[r²SCAN+SOC] chromium tantalum carbide (CrTaC2) in P4/mmm, (1 1 0) face, 10.8 Å thick film: net spin moment = 0.60 μB per atom
[DFT-PBEsol] Cr-Pt compound CrPt5 in Cmmm, (0 1 0) face, 5.8 Å thick film: net spin moment = 0.44 μB per atom
[DFT-PBEsol] Ru4IrRh3Co6 in Pm: net spin moment = 0.78 μB per atom
[DFT-r2SCAN] holmium silver telluride (HoAgTe2) in P-42_1m: net spin moment = 1.00 μB per atom